Q: What does HSE06 ΔSCF on r2SCAN+rVV10 geometries give for a C atom (in C4H12N2Si; bonded to 3 H and N; one of 4 alike) of the adsorbed product of the step O-SiH(NMe2)2* + H → O-Si(NMe2)2* + H2 (earlier: SiH(NMe2)3 binds at O-H and loses NMe2 as HNMe2) on α-cristobalite SiO2(101) slab with single (Q3) silanols at a coverage of 4.9 nm⁻² (areal coverage of 0.61 per square nanometer) (remark: its lab check passed, but had no case like this; the product may have lower forms)?
A: The C 1s XPS binding energy referred to the vacuum level of the surface before adsorption and calibrated to a single measured peak is 291.14 eV.